HSE06 hybrid DFT predicts that Ba_Hf in a-HfO₂ (remark: this method missed its lab check; a learned potential made the glass) has a standard deviation of the vertical -1 → -2 trap level above the valence band edge, taken over sites of 0.45 eV and a standard deviation of the vertical -2 → -1 trap level above the valence band edge, taken over sites of 0.14 eV.